Calculated properties

| crystal | symmetry | system | method | remark | result | measured |
|---|---|---|---|---|---|---|
| HfRh₂Ga | I4/mmm, no. 139 | - | DFT-PBEsol | - | energy of formation -0.92 eV per atom | - |
| CaCdZnS₃ | Cm, no. 8 | - | DFT-r2SCAN | - | mean electron mass 0.26 electron masses | - |
| AlBN₂ | P-4m2, no. 115 | (001) biaxial strain, ε∥ = +2%, ε⊥ = 0 | DFT-r2SCAN | - | calculated band gap 3.33 eV | - |
| Ba2Al7Si | P-4m2 | - | PET-OMat-S (machine-learned potential) | - | shear modulus (Hill average) 25.55 GPa; Young's modulus (Hill average) 65.87 GPa; elastic constant C11 76.68 GPa; elastic constant C12 33.08 GPa; elastic constant C13 42.30 GPa; elastic constant C33 81.22 GPa | - |
| MgRh₂NiC | P4/mmm, no. 123 | under biaxial strain of -1.6% in the (110) plane | DFT-PBEsol | - | volume 11.9 Å³ per atom | - |
| tantalum monoboride (TaB) | Cmcm, no. 63 | (001) biaxial strain, ε∥ = +1.6%, ε⊥ = 0 | DFT-PBEsol | - | density of states within about 0.2 eV of the Fermi level 0.224 states/eV per atom; mean Fermi velocity 6.344 10⁵ m/s; energy relative to the unstrained cell 12.31 meV/atom; mean in-plane stress, positive in tension 10.64 GPa | - |
| Sc₂AlGaW₂O₁₂ | P-3, no. 147 | - | r²SCAN+D3(BJ)-ATM | doubtful: it includes the strain energy of another functional's geometry | energy of formation -2.76 eV per atom | - |
| Cu3AsSe4 | I-42m | - | HSE03 | doubtful | calculated band gap 0.21 eV | band gap 0.88 eV (298 K) |
| InS | R3m | -1.2% biaxial strain in the (0001) plane | PBEsol on HSE06 bands + spin-orbit coupling | - | electron mobility at 300 K (mean over directions) 577.5 cm²/(V s); electron mobility at 300 K (in the strained plane, on average) 516.5 cm²/(V s); electron mobility at 300 K (normal to the strained plane) 699.7 cm²/(V s); hole mobility at 300 K (mean over directions) 64.11 cm²/(V s); hole mobility at 300 K (in the strained plane, on average) 17.96 cm²/(V s); hole mobility at 300 K (normal to the strained plane) 156.4 cm²/(V s) | unstrained InS (orthorhombic, Pnnm): electron mobility 50 cm²/(V s) |
| PtCoO2 | R-3m | at 10 GPa | DFT-r2SCAN | - | volume 9.9 Å³ per atom | - |
| wurtz-stannite Ag₂CdSiS₄ | - | under biaxial strain of +1.2% in the (010) plane | DFT-r2SCAN | - | energy relative to the unstrained cell 1.438 meV/atom; mean in-plane stress, positive in tension 0.874 GPa | - |
| MgCd₃SeTe₃ | R3m, no. 160 | - | DFT-r2SCAN | - | mean electron mass 0.12 electron masses | - |
| TiIrAs | P-62m, no. 189 | - | PET-OMat-S (machine-learned potential) | - | elastic constant C44 51.63 GPa; Poisson's ratio (Hill average) 0.355; longitudinal speed of sound in a polycrystal 4.851 km/s; transverse speed of sound in a polycrystal 2.301 km/s; elastic Debye temperature 308.7 K | - |
| magnesium hafnate (MgHfO₃) | R3c, no. 161 | - | RPA@r²SCAN | doubtful: it includes the strain energy of another functional's geometry | energy of formation -3.46 eV per atom | - |
| La₂FeZnO₆ | R-3, no. 148 | at 20 gigapascals | CHGNet 0.3.0 (machine-learned potential) | without LO-TO splitting | top optical phonon 871 cm⁻¹ | - |
| SbTe₂ | C2/m, no. 12 | - | r²SCAN+D3(BJ) | - | mean distance from the Te site to its first shell of neighbours 2.938 Å | - |